Computed values

compound  space group  theory  surface energy γ [J/m^2]
Zr2Hf2N3(31-1)  C2/m  r²SCAN  1.64